First-principles data

At the optB88-vdW//rev-vdW-DF2 level, the reaction Mo(PhMe)2(g) + 14 HCOOH(g) → Mo(s) + 28 CO(g) + 22 H2(g) (remark: this method missed its lab check, putting depositions too far uphill) shows an electronic reaction energy of 31.96 eV, a reaction free energy with each gas at 1 bar (200 °C) of 2.80 eV, a reaction free energy with each gas at 1 bar (300 °C) of -2.07 eV and a reaction free energy with each gas at 1 bar (400 °C) of -6.97 eV.